AuLaBaTeSe2 [Cmcm, no. 63]; r2SCAN+rVV10; band centre from the valence band top (filled shells, Se 4p) -2.31 eV
ScVO2Br2 [Pmm2]; r2SCAN+U+rVV10; mean electron effective mass 3.70 electron masses
AlZr [Pbcm, no. 57]; DFT-r2SCAN; unscreened plasma energy of free electrons 2.26 eV; least unscreened plasma energy over polarisations 1.75 eV; lowest plasmon 15.97 eV; plasmonic quality −ε1/ε2 at 633 nm 0.00; sunlight absorbed by an opaque piece 43 %; daylight through a 10 nm film 24 %
MgAl2Se4 [R-3m]; r2SCAN+rVV10; distance to the next valence band 0.00 eV
Mg2B24C [P-4n2, no. 118]; DFT-r2SCAN; electron density of states mass 0.72 m_e; effective density of conduction states at 300 K 1.5e+19 per cm³; distance to the next conduction band 0.00 eV; hole mass 0.89 m_e; hole density of states mass 1.6 m_e; effective density of valence states at 300 K 5.3e+19 per cm³
Ag2Se [Fm-3m]; DFT-HSE06; calculated band gap 0.00 eV [expt.: Ag2Se (P212121): band gap = 0.08 eV (293 K)]
Zr3CTe [Cmcm, no. 63]; DFT-r2SCAN; plasma frequency 2.56 eV; rms Fermi velocity 4.13 ×10⁵ m/s; resistivity times mean free path 32.2 ×10⁻¹⁶ Ω m²; lowest plasma frequency 1.99 eV; highest plasma frequency 2.90 eV; resistivity times mean free path along best axis 24.7 ×10⁻¹⁶ Ω m²
ZrHfSbAs [P63mc, no. 186]; DFT-r2SCAN; shear modulus 64.3 GPa; Young's modulus 163 GPa; Poisson ratio 0.27; density 8.79 g/cm³; hydrostatic bulk modulus 117 GPa; universal anisotropy index 1.1
CuLu2KS4 [Cmcm, no. 63]; DFT-r2SCAN; distance to the next valence band 0.12 eV
Ca3SrBa2 [Cmmm, no. 65]; DFT-r2SCAN; field gradient Vzz (Ba) -2.97 ×10²¹ V/m²; field gradient's asymmetry (Ba) 0.04; quadrupole coupling size (Ba) 17.0 MHz; highest NQR line (Ba) 8.49 MHz; field gradient Vzz (Sr) -1.21 ×10²¹ V/m²; field gradient's asymmetry (Sr) 0.75
Zn7Au12Cu [R-3, no. 148]; DFT-r2SCAN; electrons per atom (filled shells, Cu 3d) 9.8; band centre from the Fermi level (filled shells, Cu 3d) -2.49 eV; electrons per atom (filled shells, Au 5d) 9.8; band centre from the Fermi level (filled shells, Au 5d) -4.88 eV; electrons per atom (filled shells, Zn 3d) 10; band centre from the Fermi level (filled shells, Zn 3d) -7.74 eV
CrF4 [I41md, no. 109]; r2SCAN+U; mean Bader charge (Cr) 2.32 e; mean Bader charge (F) -0.58 e
AgBa2Si3 [Fmmm, no. 69]; DFT-r2SCAN; states at the Fermi level per eV per atom of its element (Ba 5d) 0.26; states at the Fermi level per eV per atom of its element (Ag 4d) 0.012; states at the Fermi level per eV per atom of its element (Si 3p) 0.12
InPt3Mg2Y3 [Amm2, no. 38]; DFT-r2SCAN; states at Fermi level with spin-orbit coupling 0.66 per eV per atom
Mg3GaSn2 [C2/c]; DFT-r2SCAN; interband ε2 (0.5 eV) 120; interband ε2 (0.75 eV) 68; interband ε2 (1 eV) 45; interband ε2 (1.25 eV) 40; interband ε2 (1.5 eV) 37; interband ε2 (2 eV) 33
CaZn2(AsO4)2·4H2O [Pc]; r2SCAN shifted to the HSE06 gap; refractive index at 589 nm (at 44° from a) 1.61; refractive index at 589 nm (along b) 1.64; refractive index at 589 nm (at 46° from c) 1.64
SnGaTe [R-3m, no. 166]; r2SCAN+rVV10; nearest neighbours (Ga–Sn) 2.61 Å; nearest neighbours (Ga–Te) 2.74 Å
half-Heusler MnCoTe; r2SCAN+SOC; spin magnetisation 0.93 T
MoCs2Cl6 [Fm-3m, no. 225]; r2SCAN+U+rVV10; mean Bader charge (Cs) 0.88 e; mean Bader charge (Mo) 2.00 e; mean Bader charge (Cl) -0.63 e
Ca3Ni2P3 [Cmcm]; DFT-r2SCAN; mean Bader basin volume (Ca) 13.4 Å³; mean Bader basin volume (Ni) 16.8 Å³; mean Bader basin volume (P) 24.8 Å³
PbCs2O3 [Cmcm, no. 63]; DFT-r2SCAN; electrons per atom (filled shells, Cs 5p) 5.9; band centre from the valence band top (filled shells, Cs 5p) -7.17 eV; electrons per atom (filled shells, Pb 6s) 1.0; band centre from the valence band top (filled shells, Pb 6s) -6.14 eV; electrons per atom (filled shells, Pb 6p) 1.0; band centre from the valence band top (filled shells, Pb 6p) -2.30 eV
Ca2Au4Al5 [Fmmm]; DFT-r2SCAN; resistivity times mean free path along worst axis 32.4 ×10⁻¹⁶ Ω m²
C13H20ClGaN2O2 [P-1, no. 2]; r2SCAN+rVV10; volume 8.9 Å³ per atom
C12H15Cl2NO2S [Cc, no. 9]; r2SCAN+SOC; valence spin splitting 2 meV; conduction spin splitting 0.00 meV